oxygen interstitial near the heterointerface of an amorphous HfO2 film on amorphous In3GaZn2O8, 5.8 Å into the amorphous In3GaZn2O8 from interface 2, bonded to 1 O at charge +2, bonded to 1 Ga + 2 In + 1 Zn at charge -2 | HISS (remark: one site in one model; the defect moves or rebonds away from this site; not converged with the cell's size; the same calculation in HSE06 missed its lab check) | defect effective U parameter centered on charge state 0 1.29 eV | defect effective U parameter centered on charge state -1 -0.69 eV
vapor-phase elimination of atomic Br from SnBrI2 to give SnI2 | CCSD(T)//ωB97X-D3(BJ) (remark: not checked against measurements) | energy required to break the bond at T = 0 K 1.54 eV
Nb(NMe2)5 adsorbed on α-cristobalite SiO2(101) with 4.9 single silanols per nm², coverage 0.61 per nm², intact | RPBE-D3//r²SCAN+rVV10 (remark: the same calculation in r2SCAN+rVV10 missed its lab check) | adsorption energy (negative if bound) -0.85 eV
hydroxylated α-Al2O3(0001) with 15.3 bridging OH/nm², reaction O-H* + Ti(OiPr)4 → O-Ti(OiPr)3* + iPrOH (first ligand exchange), 1.37 nm² cell | r²SCAN+rVV10 (remark: not checked against measurements) | pre-reaction adsorption energy, negative when bound -1.66 eV | reaction energy from separated reactants to separated products -0.88 eV | best-site reaction energy including product desorption, from separated reactants to separated products (best of the sites found) -1.26 eV | energy of the adsorbed products relative to the separated reactants, before desorption -1.79 eV | energy needed to release the adsorbed product into the gas phase 0.90 eV
transition state for O penetration into the Si-terminated Mo3Si(110) surface, the most weakly bound atom of an adsorbed layer of 4.4 O atoms/nm² (3 per cell), with the others left on the surface, between its most stable site on the surface and that up to 2.15 Å deep | rev-vdW-DF2 (remark: the saddle leads to a state with a displaced host atom) | O height above the topmost atoms of the clean surface -0.11 Å | d_min(O–Si) 1.72 Å | d_min(O–Mo) 2.08 Å | shortest distance from this oxygen atom to another oxygen atom of the layer 2.57 Å | partial charge on O from Bader analysis -1.39 e
monoclinic HfO2 (space group P21/c), As on O's site, on the O site with 3 Hf neighbours at a mean 2.08 Å, net spin 1 μB at charge +2 and 0 μB at charge +1, in a metastable form at charge +1 | DFT-HSE06 (remark: it has rearranged away from the named sites; one charge is never the lowest (negative U); the host also self-traps holes; such energies were too low in their lab check) | vertical emission energy for radiative capture of a hole by the defect in charge state +1 1.82 eV | E_opt (vertical), hole photoionization to the valence band from charge +2 3.67 eV
polar Pca2₁ phase of HfO2 with 6.25 cat.% Gd and 6.25 cat.% Nb, stress-free, one quasi-random Hf28Gd2Nb2O64 cell, single domain, axis 1 the long one and 3 along the polarization as counted from fluorite | DFT (LDA) (remark: not checked against measurements) | d33 piezoelectric coefficient -2.9 pm/V | d31 piezoelectric coefficient -1.6 pm/V | d32 piezoelectric coefficient -1.9 pm/V | d15 piezoelectric coefficient -1.7 pm/V | d24 piezoelectric coefficient 8.4 pm/V | effective thin-film piezoelectric constant d33,f, clamped in plane, along c -4.08 pm/V
pristine Ru(0001), reaction Ru(EtCp)2 → C14H17Ru* + H* (by C-H scission; Ru(EtCp)2 = bis(ethylcyclopentadienyl)ruthenium) at a full inhibitor layer of hexanethiol (bound by HexSH → C6H13S* + ½ H2; 5.7 per nm²), less one molecule per cell,, 1.57 nm² cell | r²SCAN+rVV10 (remark: not checked against measurements) | transition-state energy referenced to the reactants at infinite separation 0.96 eV | E_TS − E_IS, with the adsorbed state as initial state (IS) 1.52 eV | shift of the transition-state energy by the inhibitor, inhibited less uninhibited surface, each at its best site 3.25 eV | reaction energy with the products still adsorbed, referenced to the separated reactants 0.21 eV
clean TiN(100), reaction Si(nPr)Cl3 → Si(nPr)Cl2* + Cl* (Si(nPr)Cl3 = trichloro(propyl)silane), 1.16 nm² cell | r²SCAN+rVV10 (remark: not checked against measurements) | reaction energy with the products still adsorbed, referenced to the separated reactants -2.10 eV
wurtzite AlN (space group P63mc), As on N's site, charge 0, atom: N with 4 Al at 1.91 to 1.92 Å, 4.9 Å from the defect | DFT-r2SCAN | ground-state partial charge on nitrogen from Bader analysis -2.41 e | Δq_Bader(N) relative to the pristine bulk -0.01 e
a-InGaZnO4, In atom (bonded to 5 O and 1 H; to 6 O without the defect; 2.34 Å from the defect) at an O vacancy holding one H (charge +1; as H on metal; the missing O was bonded to 3 In and 1 Zn; nearest metals Zn at 1.8 Å, In at 2.2 Å, In at 2.3 Å, In at 2.5 Å and Zn at 3.0 Å) | LAK on r²SCAN geometries (remark: such values missed their lab check, which had only other elements; a learned potential made the glass) | ¹¹⁵In C_Q -221 MHz
the gas-phase reaction Ga(NMe2) → GaH + MeN=CH2 | transition-state theory on ωB97M(2)//PBE0-D3(BJ) (remark: not checked against measurements; the saddle lies below the separated products) | log10 of the first-order rate coefficient at the high-pressure limit, in s⁻¹, at 200 °C -3.5 | log10 of the first-order rate coefficient at the high-pressure limit, in s⁻¹, at 300 °C -0.4 | log10 of the first-order rate coefficient at the high-pressure limit, in s⁻¹, at 400 °C 1.8
monoclinic Ga2O3, Sr incorporated on the Ga sublattice, on the 4i site with 6 O neighbours at a mean 2.00 Å | DD-RSH-CAM (remark: a lower state may be missing; a further charge may be stable; this method missed its lab check) | lowest stable charge state -1 e
adsorbed H2 on Pt(111) | optB88-vdW//rev-vdW-DF2 (remark: the same calculation in rev-vdW-DF2 missed its lab check on binding energies) | adsorption Gibbs free energy ΔG_ads(T, p) at T = 200 °C and p = 10 Pa, harmonic approximation 0.63 eV | adsorption Gibbs free energy ΔG_ads(T, p) at T = 300 °C and p = 10 Pa, harmonic approximation 0.77 eV | adsorption Gibbs free energy ΔG_ads(T, p) at T = 400 °C and p = 10 Pa, harmonic approximation 0.90 eV
gas-phase EI fragmentation pathway ReBr4 + e⁻ → ReBr3 + Br⁺ + 2e⁻ | r²SCAN-D4//ωB97X-D3(BJ) (remark: not checked against measurements) | minimum energy thermochemically required for the reaction at 0 K 14.75 eV
gas-phase reaction AsH2(tBu) + NH3 → AsH(tBu)(NH2) + H2 | transition-state theory on ωB97M-V//PBE0-D3(BJ) (remark: not checked against measurements; the barrier from the reactants' complex may be much higher) | log10 of the pseudo-first-order rate constant in s⁻¹ at 100 Pa of co-reactant and 200 °C -23.5 | log10 of the pseudo-first-order rate constant in s⁻¹ at 100 Pa of co-reactant and 300 °C -19.0 | log10 of the pseudo-first-order rate constant in s⁻¹ at 100 Pa of co-reactant and 400 °C -15.8
anatase modification of TiO2, (001) film at 0% biaxial strain, space group I41/amd | DD-PBE0 on r²SCAN+rVV10 geometries (remark: not checked against measurements) | calculated band-gap energy 3.50 eV
β-Si3N4(0001) terminated with 6.0 NH2/nm² and 6.0 NH/nm², etch step (*N)2(*NH)SiF + PF3(g) → (*N)2SiF2 + *NH(PF2) (PF3 breaking the Si-N back bond (to *NH)), 1.50 nm² cell | RPBE//r²SCAN+rVV10 (remark: not checked against measurements) | product energy with respect to the separated reactants 3.87 eV
amorphous In-Ga-Zn oxide (In:Ga:Zn = 4:1:1), In atom (bonded to 6 O; 3.83 Å from the defect) at an O vacancy holding one H (charge +1; as H on metal; the missing O was bonded to 2 In, 1 Ga and 1 Zn; nearest metals In at 2.1 Å, Ga at 2.1 Å, In at 2.2 Å, Zn at 2.4 Å and Zn at 3.4 Å) | LAK on r²SCAN geometries (remark: such values missed their lab check, which had only other elements; a learned potential made the glass; the sign means little, as η is near 1) | ¹¹⁵In C_Q 211 MHz
the first intermediate in the aqueous cleavage of the Ti-N bond of Ti(OH)3-NHTi(OH)3 (a cluster model of the oxidised surface of a nitride of Ti) by NH2OH (by its O), 3 further explicit waters, etchant at 1 mol/L, a path on which the metal first binds the new group; at this point: with the bond whole and a new group other than water on the metal | B3LYP-D4/C-PCM | distance between the central Ti and the leaving N 2.127 Å
4H-SiC (space group P63mc, #186), complex of F incorporated on the C sublattice and the Si vacancy, 4H polytype, charge -2, spin 1/2, on the hexagonal site of Si and the quasi-cubic site of C, about C1 symmetry, nucleus: C with 3 Si at 1.78 to 1.79 Å, 3.35 Å from the atom with the most spin | DFT-HSE06 | ¹³C isotropic hyperfine parameter a_iso 20.5 MHz | b(¹³C) (where A∥ = a + 2b) 5.15 MHz | Voronoi spin population of the atom 0.054 electrons | PAW-sphere s spin population of the atom 0.004 electrons | PAW-sphere p spin population of the atom 0.028 electrons
gas-phase ion-pair formation e⁻ + SiMe2(OMe)2 → SiMe2(OMe)⁺ + OCH3⁻ + e⁻ | B2GP-PLYP-D3(BJ)//ωB97X-D3(BJ) (remark: not checked against measurements) | minimum energy thermochemically required for the reaction at 0 K 9.59 eV
substrate-free ZrO2 film 6 cation layers thick, cut parallel to the (100) plane of the monoclinic P21/c crystal, with 2 × (O added as a peroxide) on each face per 28 Å² cell | r²SCAN+rVV10 (remark: not checked against measurements) | mean QTAIM charge of the cations in cation plane 1 from the surface (top and bottom averaged) 2.60 e | mean QTAIM charge of the cations in cation plane 2 from the surface (top and bottom averaged) 2.67 e | mean QTAIM charge of the cations in cation plane 3 from the surface (top and bottom averaged) 2.67 e
free-standing (010) slab of antipolar orthorhombic (Pbca) Hf0.5Zr0.5O2 with 2 cation layers, indexed on a 10.0 × 5.2 × 5.1 Å cell, Hf and Zr in alternate planes, bare | one-shot HSE06 on r²SCAN+rVV10 orbitals and geometries (remark: not checked against measurements; the film left that phase as it relaxed, and what it became depends on the search; the k-mesh can miss a band edge) | ionization potential (IP) at the face with the higher vacuum level 9.01 eV | ionization energy of the surface with the lower vacuum level 8.98 eV | electron affinity E_ea of the termination with the higher vacuum energy 3.58 eV | electron affinity of the surface with the lower vacuum level 3.55 eV | calculated band-gap energy (counting any surface states) 5.43 eV
wurtzite GaN with Zn on 16.7% of the cation sites and Hf on 16.7% of the cation sites, (0001) film at 0% biaxial strain, one quasi-random Ga32Zn8Hf8N48 cell, single domain | DFT-r2SCAN (remark: the same calculation in r2SCAN+rVV10 missed its lab check) | effective piezoelectric coefficient d33,f of a clamped film along the film normal 5.36 pm/V
(001)-oriented monoclinic HfO2 on amorphous SiO2, O atom (bonded to 1 Si at 1.65 Å and 2 Hf at 2.11 to 2.44 Å; 1.5 Å from the defect's centre; 0.3 Å into the monoclinic HfO2 from the interface) at an O vacancy (charge +2; 1.8 Å into the monoclinic HfO2 from the interface) in a stack | HSE06 ΔSCF (remark: atoms' shifts narrowly missed their lab check; one small model of the interface; atoms move off their sites) | O 1s core-level shift relative to the mean binding energy inside the defect-free monoclinic HfO2 1.71 eV
Si (space group Fd-3m, #227), interstitial Si at the Lomer edge dislocation, Burgers vector 1/2⟨110⟩, line along ⟨110⟩, glide plane (001), core structure: 5/7 ring, one defect per 15.4 Å of line | HSE06 on r²SCAN geometries (remark: not checked against measurements; the crystal between the cell's cores is strongly sheared) | thermodynamically stable defect charge state at the core, midgap Fermi level 0.00 e | ground-state charge of the defect in bulk material away from the dislocation, E_F at the middle of the band gap 2 e | (0/-1) transition level above the bulk valence band maximum for the defect at the dislocation core 0.67 eV | Fermi level above the bulk VBM at which the defect in the bulk changes between charge states +2 and +1 0.70 eV | Fermi level above the bulk VBM at which the defect in the bulk changes between charge states +1 and 0 0.76 eV | Fermi level above the bulk VBM at which the defect in the bulk changes between charge states 0 and -1 0.96 eV
[Cu(C2O4)2]3− in water, distorted T-shaped, singlet, ligand bound by 3 carboxyl O; ligand, in any protonation state: oxalate | ωB97M-V/SMD//B3LYP-D4 with no outer waters | IAO charge on Cu 0.69 e | mean intrinsic atomic orbital charge per oxalate ligand -1.85 e
single Mg adatom on a free-standing pristine 1H-MoSe2 monolayer, where it lands, in a periodic sheet of 81 atoms | HSE06+rVV10 on r²SCAN+rVV10 geometries | HOMO energy referenced to vacuum at the atom-bearing face -4.57 eV | LUMO energy relative to the vacuum level on the atom's side -3.78 eV
gas-phase reaction VO(OiPr)3 → V(O)H(OiPr)2 + Me2CO | transition-state theory on PBE0-D3(BJ) (remark: not checked against measurements) | log10 of the first-order rate coefficient at the high-pressure limit, in s⁻¹, at 200 °C -8.5 | log10 of the first-order rate coefficient at the high-pressure limit, in s⁻¹, at 300 °C -4.5 | log10 of the first-order rate coefficient at the high-pressure limit, in s⁻¹, at 400 °C -1.6
Ti-terminated rock-salt TiN(111) / C11b MoSi2(110) junction, listed from the bottom up, matched at 7:3 surface cells, strained by up to 0.6%, each crystal's close-packed rows turned from the last one's by 19° | DFT-PBEsol (remark: the same calculation in r2SCAN missed its lab check; an idealized interface) | adhesion energy of MoSi2 on TiN 4.57 J/m²
C2F4 adsorbed on bare Cu(111), coverage 1.14 per nm², intact | rev-vdW-DF2 | shortest C(adsorbate)-Cu(surface) bond length 2.00 Å